At the GGA-PBEsol level, Ge-site Ni in WGe2 in #139 (25% Ni-doped) shows a DOS within ~0.4 eV of E_F of 0.849 states/eV per atom. According to GGA-PBEsol, Ti-site vanadium in ZnTiF6 in #163 (1 in every 6 substituted) has a M_tot per cell of 1 Bohr magnetons and a maximum local spin moment of 0.825 Bohr magnetons.